Simulation summary

ωB97M-V//ωB97X-D3(BJ) gives an intermediate species in the vapor-phase ligand exchange of Co(CH₂CHCH₂)(CO)₃ with Al(CH₃)₃ producing Co(CH₃)(CO)₃ and Al(CH₂CHCH₂)(CH₃)₂ (on the singlet surface, new bonds made with the old ones still present) (remark: not checked against measurements) an enthalpy minus the summed enthalpies of the isolated reactants, all at 298 K of 46.4 kJ/mol. ωB97M-V//ωB97X-D3(BJ) predicts that the product complex of the gas-phase reaction Ru(cyclo[CHCHCHCHN])(EtCp) + Si(OH)3(Si(OH)3) → Ru(Si(OH)3)(EtCp) + Si(OH)3(cyclo[NCHCHCHCH]) (singlet; second reactant: a molecular model of an oxygen vacancy, which is an Si-Si bond; surface modeled: silica) (remark: not checked against measurements) has an enthalpy minus the summed enthalpies of the isolated reactants, all at 298 K of -89.8 kJ/mol. PBE0-D3(BJ)//ωB97X-D3(BJ) gives the gas-phase product complex Sc(N(CH₃)₂)2(SiH₃)·SiH₃N(CH₃)₂ from the silylation Sc(N(CH₃)₂)3 + Si₂H₆ (multiplicity = 1) (remark: not checked against measurements) an enthalpy minus the summed enthalpies of the isolated reactants, all at 298 K of -76.0 kJ/mol. ωB97M-V//ωB97X-D3(BJ) predicts that the product complex of the gas-phase ligand exchange Ti(CH3CH(CH3)O)4 + Si2H6 → TiH(CH3CH(CH3)O)3 + CH3CH(CH3)OSiH2SiH3 (multiplicity = 1) (remark: not checked against measurements) has an enthalpy minus the summed enthalpies of the isolated reactants, all at 298 K of 18.9 kJ/mol. ωB97M-V//ωB97X-D3(BJ) predicts that the post-reactive complex for ReCl₅ + BH₃ → ReHCl₄ + BH₂Cl (ligand exchange, gas phase) (triplet spin state) (remark: not checked against measurements; strong spin-orbit coupling is left out) has an enthalpy minus the summed enthalpies of the isolated reactants, all at 298 K of -118.1 kJ/mol. PW6B95-D3(BJ)//ωB97X-D3(BJ) gives the pre-reaction complex of the gas-phase protolysis Sn(CH₃)₂(OH)₂ + H₂O → Sn(CH₃)(OH)₃ + CH₄ (multiplicity = 1) (remark: not checked against measurements) an enthalpy minus the summed enthalpies of the isolated reactants, all at 298 K of -31.4 kJ/mol. ωB97M-V//ωB97X-D3(BJ) gives the product complex of the gas-phase protolysis GaHF2 + H2 → GaH2F + HF (singlet) (remark: not checked against measurements) an enthalpy minus the summed enthalpies of the isolated reactants, all at 298 K of 27.9 kJ/mol. PW6B95-D3(BJ)//ωB97X-D3(BJ) predicts that the product complex of the gas-phase silylation Co(CH2CHCH2)(CO)3 + Si2Cl6 → Co(SiCl3)(CO)3 + SiCl3CH2CHCH2 (singlet) (remark: not checked against measurements) has an enthalpy minus the summed enthalpies of the isolated reactants, all at 298 K of -93.6 kJ/mol. r²SCAN-D4//ωB97X-D3(BJ) gives an intermediate of the gas-phase reaction Ru(C2H5)Cp(CO)2 + Si(O)(OSiH3)2 → Ru(OSi(OSiH3)2(CH2CH3))Cp(CO)2 (singlet, in which the incoming O or N is bound to a CO's carbon; second reactant: a molecular model of a silanone, which is an Si=O; surface modeled: silica) (remark: not checked against measurements) an enthalpy minus the summed enthalpies of the isolated reactants, all at 298 K of -111.6 kJ/mol. PW6B95-D3(BJ)//ωB97X-D3(BJ) predicts that the pre-reaction complex of the gas-phase protolysis Zr(OH)₃Cl + H₂O → Zr(OH)₄ + HCl (multiplicity = 1) (remark: not checked against measurements) has an enthalpy minus the summed enthalpies of the isolated reactants, all at 298 K of -49.3 kJ/mol. r²SCAN-D4//ωB97X-D3(BJ) predicts that an intermediate of the gas-phase protolysis SiH(N(CH3)2)3 + HI → SiHI(N(CH3)2)2 + HN(CH3)2 (singlet spin state, no reacting bonds other than Si–N (old) and H–N (new)) (remark: not checked against measurements) has an enthalpy minus the summed enthalpies of the isolated reactants, all at 298 K of -67.3 kJ/mol. r²SCAN-D4//ωB97X-D3(BJ) gives an intermediate of the gas-phase ligand exchange Ti(CH3CH(CH3)O)4 + BH3 → TiH(CH3CH(CH3)O)3 + BH2OCH(CH3)2 (on the singlet surface, new bonds made with the old ones still present) (remark: not checked against measurements) an enthalpy minus the summed enthalpies of the isolated reactants, all at 298 K of -125.0 kJ/mol. PW6B95-D3(BJ)//ωB97X-D3(BJ) gives the reactant complex of the gas-phase protolysis Ta(CH3)2(OH)Cl2 + H2O → Ta(CH3)(OH)2Cl2 + CH4 (singlet) (remark: not checked against measurements) an enthalpy minus the summed enthalpies of the isolated reactants, all at 298 K of -25.7 kJ/mol. r²SCAN-D4//ωB97X-D3(BJ) (ωB97X-V for some structures) gives the reactant complex of the gas-phase protolysis Ni(acac)2 + HCOOH → Ni(HCOO)(acac) + Hacac (triplet; Hacac: acetylacetone (enol), acac: acetylacetonate) (remark: not checked against measurements; a ground state's spin is unsure) an enthalpy minus the summed enthalpies of the isolated reactants, all at 298 K of -84.6 kJ/mol. ωB97M-V//ωB97X-D3(BJ) predicts that an intermediate of the gas-phase ligand exchange Rh(CH2CHCH2)3 + Al(N(CH3)2)3 → Rh(CH2CHCH2)2(N(CH3)2) + Al(CH2CHCH2)(N(CH3)2)2 (on the singlet surface, new bonds made with the old ones still present) (remark: not checked against measurements) has an enthalpy minus the summed enthalpies of the isolated reactants, all at 298 K of -40.4 kJ/mol. PW6B95-D3(BJ)//ωB97X-D3(BJ) predicts that an intermediate of the gas-phase oxidative addition TaHCp2 + GeH4 → TaH2(GeH3)Cp2 (spin multiplicity 3, containing both old and new bonds) (remark: not checked against measurements; strong spin-orbit coupling is left out) has an enthalpy minus the summed enthalpies of the isolated reactants, all at 298 K of 69.7 kJ/mol. ωB97M-V//ωB97X-D3(BJ) gives the reactant complex of the gas-phase oxidative addition Rh(acac) + HBr → RhH(acac)Br (triplet; acac: acetylacetonate) (remark: not checked against measurements; a ground state's spin is unsure) an enthalpy minus the summed enthalpies of the isolated reactants, all at 298 K of -60.7 kJ/mol. PBE0-D3(BJ)//ωB97X-D3(BJ) predicts that an intermediate species in the vapor-phase ligand exchange of MoOF₄ with BCl₃ producing MoOClF₃ and BCl₂F (on the singlet surface, new bonds made with the old ones still present) (remark: not checked against measurements) has an enthalpy minus the summed enthalpies of the isolated reactants, all at 298 K of 5.7 kJ/mol. r²SCAN-D4//ωB97X-D3(BJ) gives the reactant complex of the gas-phase abstraction Ni(EtCp)2 + CH3 → Ni(cyclo[C(CH2CH2)CHCHCHCH])(EtCp) + CH4 (multiplicity = 2) (remark: not checked against measurements) an enthalpy minus the summed enthalpies of the isolated reactants, all at 298 K of -70.2 kJ/mol. ωB97M-V//ωB97X-D3(BJ) gives the reactant complex of the gas-phase oxidative addition MoCp2 + GeH4 → MoH(GeH3)Cp2 (triplet spin state) (remark: not checked against measurements) an enthalpy minus the summed enthalpies of the isolated reactants, all at 298 K of -9.9 kJ/mol. r²SCAN-D4//ωB97X-D3(BJ) gives the reactant complex of the gas-phase reaction MoCp2 + SiH(OSiH3)3 → MoH(Si(OSiH3)3)Cp2 (triplet; second reactant: a molecular model of a hydride; surface modeled: silica) (remark: not checked against measurements) an enthalpy minus the summed enthalpies of the isolated reactants, all at 298 K of -22.1 kJ/mol. PBE0-D3(BJ)//ωB97X-D3(BJ) gives the reactant complex of the gas-phase protolysis Ta(CH3O)3(NH2)2 + NH3 → Ta(CH3O)2(NH2)3 + CH3OH (singlet) (remark: not checked against measurements) an enthalpy minus the summed enthalpies of the isolated reactants, all at 298 K of -36.3 kJ/mol. PBE0-D3(BJ)//ωB97X-D3(BJ) gives the pre-reaction complex of the gas-phase protolysis NbClF₄ + HCl → NbCl₂F₃ + HF (multiplicity = 1) (remark: not checked against measurements) an enthalpy minus the summed enthalpies of the isolated reactants, all at 298 K of -19.8 kJ/mol. r²SCAN-D4//ωB97X-D3(BJ) predicts that the exit-channel complex of the gas-phase InF₃ + SiH₂Cl₂ → In(SiHCl₂)F₂ + HF silylation (multiplicity = 1) (remark: not checked against measurements) has an enthalpy minus the summed enthalpies of the isolated reactants, all at 298 K of -69.9 kJ/mol. PW6B95-D3(BJ)//ωB97X-D3(BJ) predicts that the reactant complex of the gas-phase oxidative addition RhCp + PH3 → RhH(PH2)Cp (triplet spin state) (remark: not checked against measurements) has an enthalpy minus the summed enthalpies of the isolated reactants, all at 298 K of -145.5 kJ/mol. PW6B95-D3(BJ)//ωB97X-D3(BJ) predicts that the reactant complex of the gas-phase reaction Mo(cyclo[CH2CHCHCHCHCHCH])(CO)2 + Si(OH)3(Si(OH)3) → Mo(cyclo[CH2CHCHCHCHCHCH])(Si(OH)3)2(CO)2 (singlet; second reactant: a molecular model of an oxygen vacancy, which is an Si-Si bond; surface modeled: silica) (remark: not checked against measurements) has an enthalpy minus the summed enthalpies of the isolated reactants, all at 298 K of -110.1 kJ/mol. PW6B95-D3(BJ)//ωB97X-D3(BJ) gives the pre-reaction complex of the gas-phase ligand exchange ScBr₃ + SiCl(CH₃)₃ → ScBr₂Cl + SiBr(CH₃)₃ (multiplicity = 1) (remark: not checked against measurements) an enthalpy minus the summed enthalpies of the isolated reactants, all at 298 K of -98.1 kJ/mol. PW6B95-D3(BJ)//ωB97X-D3(BJ) predicts that the product complex of the gas-phase silylation MoCp2Cl2 + SiH4 → Mo(SiH3)CpCl2 + CpH (multiplicity = 1) (remark: not checked against measurements) has an enthalpy minus the summed enthalpies of the isolated reactants, all at 298 K of 40.2 kJ/mol. ωB97M-V//ωB97X-D3(BJ) predicts that the In(CH₃)₃···CH₃C(O)OH reactant complex on the gas-phase protonolysis pathway to In(CH₃C(O)O)(CH₃)₂ + CH₄ (multiplicity = 1) (remark: not checked against measurements) has an enthalpy minus the summed enthalpies of the isolated reactants, all at 298 K of -54.7 kJ/mol. r²SCAN-D4//ωB97X-D3(BJ) gives the reactant complex of the gas-phase ligand exchange AlH(CH3)2 + Si(CH3)3(N(CH3)2) → Al(N(CH3)2)(CH3)2 + SiH(CH3)3 (multiplicity = 1) (remark: not checked against measurements) an enthalpy minus the summed enthalpies of the isolated reactants, all at 298 K of -109.1 kJ/mol. r²SCAN-D4//ωB97X-D3(BJ) gives the pre-reaction complex of the gas-phase oxidative addition Ir(acac)(CO) + H₂S → IrH(acac)(SH)(CO) (singlet; acac: acetylacetonate) (remark: not checked against measurements) an enthalpy minus the summed enthalpies of the isolated reactants, all at 298 K of -186.2 kJ/mol. PW6B95-D3(BJ)//ωB97X-D3(BJ) gives the product complex of the gas-phase protolysis NiCp(NO) + HI → NiI(NO) + CpH (singlet) (remark: not checked against measurements; spin-contaminated) an enthalpy minus the summed enthalpies of the isolated reactants, all at 298 K of -26.5 kJ/mol.